Computed values

tetragonal SrCaLa2Co intermetallic (P4/mmm, No. 123) was studied in r2SCAN meta-GGA, where its interband ε2 (3 eV) equals 8.0 and its interband ε2 (5 eV) equals 2.9. Y2AuZn (P4/mmm) was studied in r2SCAN meta-GGA, where its interband ε2 (0.5 eV) equals 89, its interband ε2 (0.75 eV) equals 48, its interband ε2 (1 eV) equals 20, its interband ε2 (1.25 eV) equals 16, its interband ε2 (1.5 eV) equals 15 and its interband ε2 (2 eV) equals 11. orthorhombic lutetium cobalt carbide (LuCoC2) (Amm2, No. 38) was studied in r2SCAN meta-GGA, where its interband ε2 (3 eV) equals 12 and its interband ε2 (5 eV) equals 5.6. cubic holmium antimonide (Ho4Sb3) (I-43d, No. 220) was studied in r²SCAN+rVV10, where its interband ε2 (0.5 eV) equals 87, its interband ε2 (0.75 eV) equals 15, its interband ε2 (1 eV) equals 11, its interband ε2 (1.25 eV) equals 18, its interband ε2 (1.5 eV) equals 15 and its interband ε2 (2 eV) equals 11. Within r2SCAN meta-GGA, cubic TaNb6Sn intermetallic (Pm-3, No. 200) is found to have an interband ε2 (0.5 eV) of 131, an interband ε2 (0.75 eV) of 92, an interband ε2 (1 eV) of 66, an interband ε2 (1.25 eV) of 56, an interband ε2 (1.5 eV) of 41 and an interband ε2 (2 eV) of 26. cubic MgWFe4 intermetallic (F-43m, No. 216) was studied in r2SCAN meta-GGA, where its interband ε2 (3 eV) equals 20 and its interband ε2 (5 eV) equals 7.9. tetragonal lanthanum palladium gold silicide (La2Pd4AuSi3) (P-4m2, No. 115) was studied in r2SCAN meta-GGA, where its interband ε2 (3 eV) equals 7.5 and its interband ε2 (5 eV) equals 7.0. Within r²SCAN+rVV10, hexagonal thallium silver gold telluride (Tl2AgAuTe2) (P-6m2, No. 187) is found to have an interband ε2 (0.5 eV) of 7.8, an interband ε2 (0.75 eV) of 5.8, an interband ε2 (1 eV) of 4.9, an interband ε2 (1.25 eV) of 4.6, an interband ε2 (1.5 eV) of 4.6 and an interband ε2 (2 eV) of 9.1. Within r2SCAN meta-GGA, VMnFe2 (P4/mmm) is found to have an interband ε2 (3 eV) of 20 and an interband ε2 (5 eV) of 9.2. tetragonal barium zinc aluminum germanide (Ba2Zn3Al4Ge) (P-4m2, No. 115) was studied in r2SCAN meta-GGA, where its interband ε2 (3 eV) equals 16 and its interband ε2 (5 eV) equals 5.5. orthorhombic Ca2PtIn intermetallic (Amm2, No. 38) was studied in r2SCAN meta-GGA, where its interband ε2 (0.5 eV) equals 58, its interband ε2 (0.75 eV) equals 40, its interband ε2 (1 eV) equals 31, its interband ε2 (1.25 eV) equals 20, its interband ε2 (1.5 eV) equals 14 and its interband ε2 (2 eV) equals 7.1. Within r2SCAN meta-GGA, cubic silver manganese chromium sulfide (AgMnCr4S8) (F-43m, No. 216) is found to have an interband ε2 (3 eV) of 7.0 and an interband ε2 (5 eV) of 6.5. Within r2SCAN meta-GGA, monoclinic magnesium tantalum carbide (MgTa5C6) (C2/m, No. 12) is found to have an interband ε2 (0.5 eV) of 54, an interband ε2 (0.75 eV) of 30, an interband ε2 (1 eV) of 23, an interband ε2 (1.25 eV) of 16, an interband ε2 (1.5 eV) of 12 and an interband ε2 (2 eV) of 10. orthorhombic Mg3Ir2In intermetallic (Cmmm, No. 65) was studied in r2SCAN meta-GGA, where its interband ε2 (3 eV) equals 12 and its interband ε2 (5 eV) equals 6.4. rhombohedral scandium hafnium phosphide (ScHf4P5) (R-3m, No. 166) was studied in r2SCAN meta-GGA, where its interband ε2 (0.5 eV) equals 95, its interband ε2 (0.75 eV) equals 32, its interband ε2 (1 eV) equals 16, its interband ε2 (1.25 eV) equals 10, its interband ε2 (1.5 eV) equals 7.5 and its interband ε2 (2 eV) equals 7.8. orthorhombic ordered Hf0.5Zr0.5Ga (Amm2, No. 38) was studied in r2SCAN meta-GGA, where its interband ε2 (0.5 eV) equals 22, its interband ε2 (0.75 eV) equals 27, its interband ε2 (1 eV) equals 24, its interband ε2 (1.25 eV) equals 21, its interband ε2 (1.5 eV) equals 18 and its interband ε2 (2 eV) equals 15. Within r2SCAN meta-GGA, VW2Cr (P4/mmm) is found to have an interband ε2 (0.5 eV) of 28, an interband ε2 (0.75 eV) of 37, an interband ε2 (1 eV) of 42, an interband ε2 (1.25 eV) of 39, an interband ε2 (1.5 eV) of 31 and an interband ε2 (2 eV) of 25. orthorhombic Cr2MnCo intermetallic (Pmmm, No. 47) was studied in r2SCAN meta-GGA, where its interband ε2 (0.5 eV) equals 49, its interband ε2 (0.75 eV) equals 31, its interband ε2 (1 eV) equals 21, its interband ε2 (1.25 eV) equals 18, its interband ε2 (1.5 eV) equals 22 and its interband ε2 (2 eV) equals 25. monoclinic barium silver germanide (Ba3Ag2Ge2) (C2/m, No. 12) was studied in r2SCAN meta-GGA, where its interband ε2 (3 eV) equals 8.6 and its interband ε2 (5 eV) equals 5.3. tetragonal CaY2Zn intermetallic (P4/mmm, No. 123) was studied in r2SCAN meta-GGA, where its interband ε2 (3 eV) equals 6.1 and its interband ε2 (5 eV) equals 4.6. cubic europium manganese oxide (EuMn7O12) (Im-3, No. 204) was studied in r²SCAN+U, where its interband ε2 (3 eV) equals 1.6 and its interband ε2 (5 eV) equals 5.0. tetragonal SrAuZn2Al intermetallic (I4mm, No. 107) was studied in r2SCAN meta-GGA, where its interband ε2 (0.5 eV) equals 37, its interband ε2 (0.75 eV) equals 29, its interband ε2 (1 eV) equals 40, its interband ε2 (1.25 eV) equals 43, its interband ε2 (1.5 eV) equals 31 and its interband ε2 (2 eV) equals 17. Within r2SCAN meta-GGA, tetragonal Y2PdPt9 intermetallic (P4/mmm, No. 123) is found to have an interband ε2 (3 eV) of 16 and an interband ε2 (5 eV) of 9.2. Sc2BiS (R3m) was studied in r2SCAN meta-GGA, where its interband ε2 (3 eV) equals 11 and its interband ε2 (5 eV) equals 6.9.